Computed values

1. Hf3ZrC [#221]: GGA-PBEsol (remark: without LO-TO splitting) ω_max(Γ) 512 1/cm